DFT results

| Compound | Space group | System | Functional | Remark | Formation enthalpy [eV] |
|---|---|---|---|---|---|
| Mg3ZnO4 | R-3m | neutral Mg-on-Zn antisite, 32-atom cell, from the pure elements | MACE-MPA-0 (machine-learned potential) | - | -2.85 |
| MoW2Si6 | Fmmm | neutral Si_{W}, 27-atom cell, from the pure elements | r2SCAN meta-GGA | - | 5.15 |
| cubic dititanium carbide | - | neutral O_{i}, 24-atom cell, C-rich | GGA-PBE | - | -5.67 |
| NbZrSrBaO6 | F-43m | neutral Sr_{Ba}, 40-atom cell, from the pure elements | GGA-PBE | doubtful: it includes the strain energy of another functional's geometry | 0.02 |
| W2MoCrN4 | Cm | neutral W vacancy (site 2 of 2), 24-atom cell, from the pure elements | GGA-PBE | doubtful: it includes the strain energy of another functional's geometry | -1.21 |
| SnPb4S2Se3 | C2/m | neutral V_{Pb} (site 2 of 2), 30-atom cell, from the pure elements | r2SCAN meta-GGA | - | 1.91 |
| 1T-platinum diselenide | P-3m1 | neutral Pt_{i}, under -2% of biaxial strain in the (0001) plane, 27-atom cell, Pt-rich | PBE+D3(BJ) | - | 2.32 |
| GeSiN2O | Cm | neutral Si_{Ge}, 30-atom cell, from the pure elements | GGA-PBE | doubtful: it includes the strain energy of another functional's geometry | -2.77 |